{"formula": "Zr3Sb", "sg": "I-4", "xc": "DFT (PBEsol)", "formation energy [eV/atom]": -0.55}